Computed values

compound; theory; remark; result
Ti(10-10)/single-layer GeSe junction; r²SCAN+rVV10 with HSE06 band edges; "the sheet didn't stay whole; this method failed a lab check: a barrier's change between two contacts, against spectra"; "φ_Bn 0.898 eV; φ_Bp 0.972 eV"
Sn contact on ZnTe(001); r²SCAN with HSE06 band edges; "this method failed a lab check: a barrier's change between two contacts on one III–V crystal; this method failed a lab check: a barrier's change between two nitrides or other such compounds on Si or Ge"; "φ_Bn 1.18 eV; φ_Bp 0.78 eV"
HfSi2 on Si(111), with segregated C; r²SCAN with HSE06 band edges; this method failed its lab check; "φ_Bn 0.42 eV; φ_Bp 0.70 eV"
β-gallia-structured Al₂O₃(100)–Cu₃Au(111) interface; r²SCAN+rVV10 with HSE06 band edges; -; φ_Bn 2.95 eV